DFT results

Mg3Sn6As8 (P4_332)
functional: r2SCAN+rVV10
net magnetization: 0.0 μB/atom